Computed values

weberite Na2NiCrF7, (010) surface, terminated by NiF (out of NaNiF), with 2 F beneath, from the bulk band edges / HSE06 / ionization energy: 6.86 eV
4H-SiC (P63mc), Ga on Si's site next to interstitial C / HSE06 / total magnetic moment in charge state +1: 0 Bohr magnetons / total magnetic moment in charge state 0: 1 Bohr magnetons / total magnetic moment in charge state -1: 0 Bohr magnetons
K2(OH)Br (P2_1/m), chlorine dopant on an oxygen site (ClO) / r2SCAN with HSE06 band edges / (+/0) level relative to the valence band maximum: 3.40 eV / donor ionization energy (+/0): 1.77 eV / acceptor ionization energy (0/-): 3.69 eV / (0/-) level's depth below the conduction band minimum: 1.48 eV
h-BN (P63/mmc), Be on B's site next to Mg on B's site / HSE06 (remark: Be_B–Mg_B(-1) has rearranged away from the named sites; Be_B–Mg_B(-2) has rearranged away from the named sites) / (-/2-) level relative to the valence band maximum: 2.56 eV / (-/2-) level's depth below the conduction band minimum: 2.99 eV